Cs4CdGe2O7 (P-1) was studied in r2SCAN meta-GGA, where its V_zz(Cd) equals 31.5 ×10²¹ V/m², its electric field gradient asymmetry η at the cadmium nucleus equals 0.31, its V_zz(Ge) equals -9.52 ×10²¹ V/m², its electric field gradient asymmetry η at the germanium nucleus equals 0.72, its Ge quadrupolar coupling constant C_Q (absolute value) equals 45.1 MHz and its maximum germanium nuclear quadrupole resonance (NQR) frequency equals 7.19 MHz.
SnS (Fddd) was studied in r2SCAN+rVV10, where its V_zz(Sn) equals -12.5 ×10²¹ V/m², its electric field gradient asymmetry η at the tin nucleus equals 0.52, its V_zz(S) equals -0.69 ×10²¹ V/m², its electric field gradient asymmetry η at the sulfur nucleus equals 0.09, its S quadrupolar coupling constant C_Q (absolute value) equals 1.16 MHz and its maximum sulfur nuclear quadrupole resonance (NQR) frequency equals 0.579 MHz.
Nb2TaTi2B6 (Cmmm) was studied in r2SCAN meta-GGA, where its V_zz(Ti) equals -1.09 ×10²¹ V/m², its electric field gradient asymmetry η at the titanium nucleus equals 0.67, its Ti quadrupolar coupling constant C_Q (absolute value) equals 6.50 MHz, its maximum titanium nuclear quadrupole resonance (NQR) frequency equals 1.33 MHz, its V_zz(Ta) equals 12.7 ×10²¹ V/m² and its electric field gradient asymmetry η at the tantalum nucleus equals 0.82.
AgLiC2 (P-6m2) was studied in r2SCAN meta-GGA, where its V_zz(C) equals -4.86 ×10²¹ V/m² and its electric field gradient asymmetry η at the carbon nucleus equals 0.00.
Within r2SCAN meta-GGA, ZrP2O7 (Pnnm) is found to have a V_zz(Zr) of 1.32 ×10²¹ V/m², an electric field gradient asymmetry η at the zirconium nucleus of 0.83, a Zr quadrupolar coupling constant C_Q (absolute value) of 5.62 MHz, a maximum zirconium nuclear quadrupole resonance (NQR) frequency of 1.53 MHz, a V_zz(P) of 5.39 ×10²¹ V/m² and an electric field gradient asymmetry η at the phosphorus nucleus of 0.05.
Ti4PdZn5 (P4/mmm) was studied in r2SCAN meta-GGA, where its V_zz(Pd) equals -1.28 ×10²¹ V/m², its electric field gradient asymmetry η at the palladium nucleus equals 0.00, its Pd quadrupolar coupling constant C_Q (absolute value) equals 20.5 MHz and its maximum palladium nuclear quadrupole resonance (NQR) frequency equals 6.14 MHz.
Within r2SCAN+U, FeSbO4 (I-4m2) is found to have a V_zz(Fe) of 2.10 ×10²¹ V/m², an electric field gradient asymmetry η at the iron nucleus of 0.00, a V_zz(Sb) of -12.5 ×10²¹ V/m², an electric field gradient asymmetry η at the antimony nucleus of 0.00, a Sb quadrupolar coupling constant C_Q (absolute value) of 165 MHz and a maximum antimony nuclear quadrupole resonance (NQR) frequency of 49.4 MHz.
Within r2SCAN meta-GGA, MoW3 (Cmmm) is found to have a V_zz(Mo) of -1.18 ×10²¹ V/m², an electric field gradient asymmetry η at the molybdenum nucleus of 0.99, a Mo quadrupolar coupling constant C_Q (absolute value) of 0.628 MHz and a maximum molybdenum nuclear quadrupole resonance (NQR) frequency of 0.166 MHz.
YAuS2 (C2/c) was studied in r2SCAN+rVV10, where its V_zz(Y) equals 2.92 ×10²¹ V/m², its electric field gradient asymmetry η at the yttrium nucleus equals 0.43, its V_zz(S) equals 7.53 ×10²¹ V/m², its electric field gradient asymmetry η at the sulfur nucleus equals 0.09, its S quadrupolar coupling constant C_Q (absolute value) equals 12.6 MHz and its maximum sulfur nuclear quadrupole resonance (NQR) frequency equals 6.33 MHz.
Within r2SCAN+rVV10, ZnCuPd2Ba4 (P-6m2) is found to have a V_zz(Cu) of 6.66 ×10²¹ V/m², an electric field gradient asymmetry η at the copper nucleus of 0.00, a Cu quadrupolar coupling constant C_Q (absolute value) of 35.4 MHz, a maximum copper nuclear quadrupole resonance (NQR) frequency of 17.7 MHz, a V_zz(Zn) of 7.01 ×10²¹ V/m² and an electric field gradient asymmetry η at the zinc nucleus of 0.00.
GaFe4V3 (R-3m) was studied in r2SCAN meta-GGA, where its V_zz(Ga) equals 1.04 ×10²¹ V/m², its electric field gradient asymmetry η at the gallium nucleus equals 0.00, its Ga quadrupolar coupling constant C_Q (absolute value) equals 4.28 MHz and its maximum gallium nuclear quadrupole resonance (NQR) frequency equals 2.14 MHz.
Within r2SCAN meta-GGA, CuRh6Ti5 (Immm) is found to have a V_zz(Cu) of -0.71 ×10²¹ V/m², an electric field gradient asymmetry η at the copper nucleus of 0.51, a Cu quadrupolar coupling constant C_Q (absolute value) of 3.76 MHz and a maximum copper nuclear quadrupole resonance (NQR) frequency of 1.96 MHz.
Within r2SCAN+U, NpNaRb2Cl6 (P2_1/c) is found to have a V_zz(Rb) of -1.41 ×10²¹ V/m², an electric field gradient asymmetry η at the rubidium nucleus of 0.37, a Rb quadrupolar coupling constant C_Q (absolute value) of 4.57 MHz, a maximum rubidium nuclear quadrupole resonance (NQR) frequency of 2.33 MHz, a V_zz(Na) of -0.133 ×10²¹ V/m² and an electric field gradient asymmetry η at the sodium nucleus of 0.79.
In3AgRh2Y3 (P-62m) was studied in r2SCAN meta-GGA, where its V_zz(In) equals -8.12 ×10²¹ V/m², its electric field gradient asymmetry η at the indium nucleus equals 0.52, its In quadrupolar coupling constant C_Q (absolute value) equals 152 MHz and its maximum indium nuclear quadrupole resonance (NQR) frequency equals 24.7 MHz.
Dy-124 (Cu4DyBa2O8) was studied in r2SCAN meta-GGA, where its V_zz(Ba) equals 10.5 ×10²¹ V/m², its electric field gradient asymmetry η at the barium nucleus equals 0.63, its Ba quadrupolar coupling constant C_Q (absolute value) equals 59.7 MHz and its maximum barium nuclear quadrupole resonance (NQR) frequency equals 31.8 MHz.
Co6OF11 (Cm) was studied in r2SCAN+U, where its V_zz(O) equals -3.40 ×10²¹ V/m², its electric field gradient asymmetry η at the oxygen nucleus equals 0.36, its O quadrupolar coupling constant C_Q (absolute value) equals 2.10 MHz and its maximum oxygen nuclear quadrupole resonance (NQR) frequency equals 0.616 MHz.
Fe2La3Si2N3 (I4/mmm) was studied in r2SCAN meta-GGA, where its V_zz(Fe) equals -3.36 ×10²¹ V/m², its electric field gradient asymmetry η at the iron nucleus equals 0.00, its V_zz(Si) equals -1.40 ×10²¹ V/m² and its electric field gradient asymmetry η at the silicon nucleus equals 0.00.
Ga2InLa2 (P4/mbm) was studied in r2SCAN meta-GGA, where its V_zz(La) equals 6.53 ×10²¹ V/m², its electric field gradient asymmetry η at the lanthanum nucleus equals 0.69, its La quadrupolar coupling constant C_Q (absolute value) equals 32.6 MHz, its maximum lanthanum nuclear quadrupole resonance (NQR) frequency equals 6.62 MHz, its V_zz(In) equals -6.17 ×10²¹ V/m² and its electric field gradient asymmetry η at the indium nucleus equals 0.00.
AgKGeF6 (P312) was studied in r2SCAN meta-GGA, where its V_zz(K) equals 0.149 ×10²¹ V/m², its electric field gradient asymmetry η at the potassium nucleus equals 0.00, its K quadrupolar coupling constant C_Q (absolute value) equals 0.218 MHz, its maximum potassium nuclear quadrupole resonance (NQR) frequency equals 0.109 MHz, its V_zz(Ag) equals 6.32 ×10²¹ V/m² and its electric field gradient asymmetry η at the silver nucleus equals 0.00.
Y2MnFe (R3m) was studied in r2SCAN+rVV10, where its V_zz(Mn) equals 2.68 ×10²¹ V/m², its electric field gradient asymmetry η at the manganese nucleus equals 0.00, its Mn quadrupolar coupling constant C_Q (absolute value) equals 21.4 MHz, its maximum manganese nuclear quadrupole resonance (NQR) frequency equals 6.41 MHz, its V_zz(Fe) equals 1.83 ×10²¹ V/m² and its electric field gradient asymmetry η at the iron nucleus equals 0.00.
Within r2SCAN+rVV10, C16H19NO2 (C2) is found to have a V_zz(N) of 3.23 ×10²¹ V/m², an electric field gradient asymmetry η at the nitrogen nucleus of 0.56, a N quadrupolar coupling constant C_Q (absolute value) of 1.60 MHz and a maximum nitrogen nuclear quadrupole resonance (NQR) frequency of 1.42 MHz.
Ba2MgAlSi2 (Ibam) was studied in r2SCAN meta-GGA, where its V_zz(Ba) equals 4.59 ×10²¹ V/m², its electric field gradient asymmetry η at the barium nucleus equals 0.19, its Ba quadrupolar coupling constant C_Q (absolute value) equals 26.2 MHz, its maximum barium nuclear quadrupole resonance (NQR) frequency equals 13.2 MHz, its V_zz(Mg) equals -0.33 ×10²¹ V/m² and its electric field gradient asymmetry η at the magnesium nucleus equals 0.64.
FeMn23O32 (P-1) was studied in r2SCAN+U, where its V_zz(Fe) equals 7.35 ×10²¹ V/m² and its electric field gradient asymmetry η at the iron nucleus equals 0.68.
AuCuPt2 (C2/m) was studied in r2SCAN meta-GGA, where its V_zz(Cu) equals -1.47 ×10²¹ V/m², its electric field gradient asymmetry η at the copper nucleus equals 0.35, its Cu quadrupolar coupling constant C_Q (absolute value) equals 7.83 MHz and its maximum copper nuclear quadrupole resonance (NQR) frequency equals 4.00 MHz.
Zn3MnCr8Se16 (R3m) was studied in r2SCAN meta-GGA, where its V_zz(Mn) equals -0.112 ×10²¹ V/m², its electric field gradient asymmetry η at the manganese nucleus equals 0.00, its Mn quadrupolar coupling constant C_Q (absolute value) equals 0.896 MHz and its maximum manganese nuclear quadrupole resonance (NQR) frequency equals 0.269 MHz.
Within r2SCAN meta-GGA, Ga2S3 (P6_122) is found to have a V_zz(Ga) of -5.75 ×10²¹ V/m², an electric field gradient asymmetry η at the gallium nucleus of 0.66, a Ga quadrupolar coupling constant C_Q (absolute value) of 23.8 MHz and a maximum gallium nuclear quadrupole resonance (NQR) frequency of 12.7 MHz.
Within r2SCAN meta-GGA, WPd2Au (R-3m) is found to have a V_zz(W) of 7.95 ×10²¹ V/m², an electric field gradient asymmetry η at the tungsten nucleus of 0.00, a V_zz(Pd) of 5.60 ×10²¹ V/m², an electric field gradient asymmetry η at the palladium nucleus of 0.00, a Pd quadrupolar coupling constant C_Q (absolute value) of 89.3 MHz and a maximum palladium nuclear quadrupole resonance (NQR) frequency of 26.8 MHz.
Within r2SCAN meta-GGA, AgMnSeF2 (P4/mmm) is found to have a V_zz(Ag) of 7.60 ×10²¹ V/m², an electric field gradient asymmetry η at the silver nucleus of 0.00, a V_zz(Mn) of 5.05 ×10²¹ V/m², an electric field gradient asymmetry η at the manganese nucleus of 0.00, a Mn quadrupolar coupling constant C_Q (absolute value) of 40.3 MHz and a maximum manganese nuclear quadrupole resonance (NQR) frequency of 12.1 MHz.
Within r2SCAN meta-GGA, ZrCaSiO5 (C2/c) is found to have a V_zz(Ca) of 6.36 ×10²¹ V/m², an electric field gradient asymmetry η at the calcium nucleus of 0.86, a Ca quadrupolar coupling constant C_Q (absolute value) of 6.27 MHz, a maximum calcium nuclear quadrupole resonance (NQR) frequency of 1.24 MHz, a V_zz(Zr) of -15.0 ×10²¹ V/m² and an electric field gradient asymmetry η at the zirconium nucleus of 0.25.
Within r2SCAN meta-GGA, Y4Ta2Al3C3 (C2/c) is found to have a V_zz(Ta) of 11.9 ×10²¹ V/m², an electric field gradient asymmetry η at the tantalum nucleus of 0.06, a Ta quadrupolar coupling constant C_Q (absolute value) of 914 MHz and a maximum tantalum nuclear quadrupole resonance (NQR) frequency of 196 MHz.
Within r2SCAN meta-GGA, Ca4Al6O12Te (I-43m) is found to have a V_zz(Ca) of 2.08 ×10²¹ V/m², an electric field gradient asymmetry η at the calcium nucleus of 0.00, a Ca quadrupolar coupling constant C_Q (absolute value) of 2.05 MHz, a maximum calcium nuclear quadrupole resonance (NQR) frequency of 0.440 MHz, a V_zz(Al) of 1.06 ×10²¹ V/m² and an electric field gradient asymmetry η at the aluminum nucleus of 0.00.
Ag5(PO4)Te (P4/nmm) was studied in r2SCAN meta-GGA, where its V_zz(P) equals 0.154 ×10²¹ V/m², its electric field gradient asymmetry η at the phosphorus nucleus equals 0.00, its V_zz(O) equals 7.52 ×10²¹ V/m², its electric field gradient asymmetry η at the oxygen nucleus equals 0.12, its O quadrupolar coupling constant C_Q (absolute value) equals 4.66 MHz and its maximum oxygen nuclear quadrupole resonance (NQR) frequency equals 1.39 MHz.